Calculated properties

formula & symmetry & case & theory & remark & result \\
\hline
Si-terminated ZrSi$_2$(021) with one Si atom in the surface plane replaced by Nb & - & axes c < a < b & rev-vdW-DF2 & this method missed its lab check on pure metals & E$_{sub}$ (Nb replacing Si, solid Nb and Si as references) 2.39 eV; E$_{seg}$ (vs. equivalent site 5.6 Å deep, negative when this site is preferred) 0.66 eV \\
amorphous In-Zn-O with In:Zn = 1:2 & - & O atom (bonded to 1 In and 3 Zn; 3.18 Å from the defect) (the higher in shift of 2 such) at an O vacancy holding one H (charge -1; as H on metal; the missing O was bonded to 3 In and 2 Zn; nearest metals In at 1.8 Å, Zn at 2.1 Å, In at 2.3 Å, In at 2.8 Å and Zn at 2.9 Å) & r²SCAN & not checked against measurements; a learned potential made the glass; it may ionize in a larger cell; metals trap two of the electrons, and in HSE06 such forms are almost never as stable as charge +1; without the cell's charged background, about 0.2 eV higher per unit of positive charge; with the core hole its sign may differ & initial-state O 1s core-level binding energy shift relative to the O average in the defect-free film 0.41 eV; initial-state ΔBE(O 1s) vs. the same atom without the defect 0.17 eV \\
monoclinic HfO$_2$ & - & oxygen-site carbon complexed with hafnium-site silicon, charge -1, spin 1/2, on the O site with 4 Hf at a mean 2.20 Å, about C1 symmetry, nucleus: O with 3 Hf at 2.03 to 2.14 Å, 3.06 Å from the atom with the most spin & PBEsol on HSE06 geometries & this charge is never the stable one & ¹⁷O Fermi contact term -6.90 MHz; anisotropic part b of the ¹⁷O hyperfine interaction (A∥ = a$_{iso}$ + 2b) -3.93 MHz; ¹⁷O NQCC -0.70 MHz; net spin within the atom's Voronoi cell 0.031 electrons \\
Cr at the coincidence interface of Cu(111) with Ru(0001) & - & one solute atom per 0.72 nm², matched at 13:12 surface cells, rotated by 16.1°, Ru strained by -2.7% and -2.7% & RPBE & not checked against measurements; an idealized interface, with no sites tried inside the Ru & ΔE$_{seg}$ for the most stable segregation site, bulk Cu substitutional reference (negative = attractive) -0.33 eV \\
tetragonal (P42/nmc) Hf0.5Zr0.5O2 with Si on 3.12% of the cation sites and Ce on 3.12% of the cation sites & - & stress-free, one quasi-random Hf15Zr15SiCeO64 cell & DFT-LDA & not checked against measurements; the tetragonal cell is distorted, and is tetragonal only on average & smallest pseudocubic lattice constant 5.028 Å; length of the middle pseudocubic axis 5.031 Å; longest pseudocubic axis 5.141 Å \\
reaction of S(O)$_2$(OH)(OOH) with GeH(GeH$_3$)$_3$ in water to give H$_2$SO$_4$ and Ge(OH)(GeH$_3$)$_3$ & - & undissociated molecules at 1 mol/L in pure water, no explicit solvent & r2SCAN-D4/SMD//B3LYP-D4 & checked against only a few measurements & G(products) − G(reactants) at 25 °C -360.1 kJ/mol \\
amorphous In-Ga-Zn-O (In:Ga:Zn = 1:1:2) & - & O atom (neighbours Ga at 1.81 Å (which has 4 O), Ga at 1.89 Å (4 O), Zn at 1.95 Å (4 O); 3.24 Å from the defect) at an O vacancy with one H 2.4 Å away (charge -1; as H on metal; the missing O was bonded to 1 In, 1 Ga and 2 Zn; the metals nearest to the vacant site are Zn at 1.5 Å, Zn at 1.6 Å, In at 2.0 Å, Ga at 3.0 Å and Ga at 3.6 Å) & HSE06 on r2SCAN geometries & such values missed their lab check; a learned potential made the glass; it may ionize in a larger cell; metals trap two of the electrons, and in HSE06 such forms are almost never as stable as charge +1; includes a lasting rearrangement of the glass; the sign means little, as η is near 1 & ¹⁷O QCC (C_Q) -4.66 MHz; EFG asymmetry parameter η 0.98 \\
monoclinic ZrO2 & P21/c & F on O's site next to Ti on Zr's site, charge 0, spin 1/2, on the O site with 3 Zr at a mean 2.09 Å, about C1 symmetry, nucleus: Zr with 7 O at 2.07 to 2.26 Å, 3.41 Å from the atom with the most spin & DD-PBE0 on HSE06 geometries & not checked against measurements & C$_Q$(⁹¹Zr) -20.2 MHz \\
amorphous In-Ga-Zn-O (In:Ga:Zn = 1:4:1) & - & Ga atom (bonded to 4 O; 3.81 Å from the defect) at an O vacancy (charge +2; the missing O was bonded to 3 Ga; nearest metals Ga at 1.7 Å, Ga at 2.3 Å, Ga at 2.3 Å, Ga at 3.4 Å and Ga at 3.6 Å) & r²SCAN & not checked against measurements; a learned potential made the glass; without the cell's charged background, about 0.2 eV higher per unit of positive charge; with the core hole its sign may differ & initial-state Ga 1s core-level binding energy shift relative to the Ga average in the defect-free film 0.24 eV; initial-state ΔBE(Ga 1s) vs. the same atom without the defect 0.14 eV \\
crystalline GaAlAs$_2$ (P-4m2) with 6.8×10²⁰ cm⁻³ of Be impurities at 6.25% Ga-site occupancy & - & ordered alloy, periodic array of neutral dopants, at the undoped r2SCAN lattice, no spin-orbit coupling & TASK on r2SCAN geometries & not checked against measurements & valence band maximum relative to the Fermi level 0.185 eV; E$_{CBM}$ − E$_F$ 2.194 eV \\
hexagonal La$_2$O$_3$ & P$\bar{3}$m1 & lanthanum-site yttrium complexed with lanthanum-site yttrium, in its lowest form at each charge & DD-r2SCAN & not checked against measurements & relaxation volume at charge +1, Fermi level at the top of the valence band -11.3 Å3; V$_{rel}$ (q = +1, E$_F$ = CBM) -10.8 Å3 \\
non-polar orthorhombic HfO$_2$ (space group Pbcn) co-doped with 6.25 cat.% Y and 3.12 cat.% Mo & - & stress-free, one quasi-random Hf29Y2MoO64 cell & r2SCAN+rVV10 & not checked against measurements & E − E_Pca2_1 64.7 meV per formula unit \\
solid Co(phen)(acac)2 & - & molecular crystal, space group Pbcn, 4 formula units per primitive cell & r2SCAN-D4//rev-vdW-DF2 & the same calculation in rev-vdW-DF2 missed its lab check on differences between like compounds & E$_{sub}$ (no ZPE or thermal corrections) 174.0 kJ/mol; sublimation enthalpy at 298 K from the static energy with a −2RT correction 169.1 kJ/mol; D4 dispersion correction to the static sublimation energy 100.6 kJ/mol \\
Si(110) with singly terminated top-layer atoms (2.4 per nm² carrying F instead of H, any others keeping H) & - & recoil ejection of SiF from the surface, kick along the outward normal to the group SiF as a whole, which has 3 Si-Si bonds to the surface and whose Si lies 1.31 Å below the highest atom, 1.25 nm² cell at 0 K, one trajectory after a recoil of 10.07 eV & r2SCAN molecular dynamics & - & spin magnetic moment within the atom-centered spheres of the SiF at 92.09 fs into the trajectory 0.14 μ_B; spin magnetic moment within the atom-centered spheres of the SiF at 119.09 fs into the trajectory 0.28 μ_B \\
AlAs (F-43m) with Se on 3.12% of the As sites (6.8×10²⁰ cm⁻³) & - & periodic array of neutral dopants, at the undoped r2SCAN lattice, no spin-orbit coupling & TASK on r2SCAN geometries & not checked against measurements & rms electron–impurity matrix element times supercell volume at momentum transfer 1.11 Å⁻¹, 0.00 eV from the band edge 66 eV Å³ \\
bare Co(0001) & - & surface Co atom (bonded to 9 Co, and to C of the adsorbate; 0.1 Å above the adsorbate-free surface's top heavy atom; one of 3 alike) beside the adsorbed product of the step GaMe3 → GaMe2* + Me*, coverage 1.19 per nm² & r2SCAN ΔSCF on r2SCAN+rVV10 geometries & its lab check passed, but had no case like this; its calibration, in a metal, may not carry over; the product may have lower forms; about the mean of a spin-split line & Co 2p3/2 BE (vs. E$_F$, one-point calibration to experiment) 778.35 eV \\